[r²SCAN+rVV10] α-cristobalite SiO2(101) surface with 4.9 single silanol groups/nm², reaction O-Zr(C5H5)(NMe2)2* + H2 → O-ZrH(C5H5)(NMe2)* + HNMe2 (co-reactant's ligand exchange; following O-H* + ZrCp(NMe2)3 → O-Zr(C5H5)(NMe2)2* + HNMe2; the grafted Zr is bonded to one O of the surface), 1.63 nm² cell (remark: not checked against measurements; includes a rearrangement after desorption; other bonds change too): desorption energy E_des of the gaseous product = -0.27 eV